Computed values

## BPSe2S2 (space group P1)
r2SCAN+rVV10 results
B_0: 40 GPa

## rhombohedral PbZn2TiO6(10-14) (space group R3)
band alignment in G0W0 (on r2SCAN's bands) results
IP (G0W0): 8.19 eV
E_vac − E_CBM (G0W0, most stable face): 5.54 eV

## Sr4PCl5 (space group Immm)
DFT-HSE06 results
calculated smallest direct band-gap energy E_g,dir: 2.69 eV

## trigonal Sc5Ga7O18 (space group P31m)
DFT-r2SCAN results
mass density: 5.14 g cm⁻³
signed distance to the hull of all other phases (positive above): 27 meV per atom
E_coh: 5.84 eV per atom

## monoclinic NaBaBO3 (space group C2/m)
DFT-r2SCAN results
heat of formation: -2.74 eV per atom

## rhombohedral Cs5PtTe (space group R3m)
rev-vdW-DF2 results
heat of formation: -0.42 eV per atom

## CuAlO2, doped with 10^19.3 cm⁻³ Mg, grown at 500 °C with anion share 0.62 and copper share 1 and 10^−1 bar of hydrogen, annealed at 410 °C
r2SCAN results
remark: hydrogen from H2 or its compound with the anion, whichever gives it the lower chemical potential; an upper limit
log₁₀ of the charge carried by compensating defects in e per cm³: 12

## germanium on germanium strained by +1% and incorporating arsenic–gallium pairs
DFT-PBEsol results
absolute strain in the barrier layer: 1.00 %